{"compound": "K2PbBiSb", "space_group": "No. 46", "method": "HISS", "K2PbSb2–K2PbBi2 mixing energy (Ibam endmembers as reference) [meV/atom]": 1.124}
{"compound": "K4Pb2BiSb3", "space_group": "No. 8", "method": "HSE06 hybrid DFT", "K2PbSb2–K2PbBi2 mixing energy (Ibam endmembers as reference) [meV/atom]": 0.643}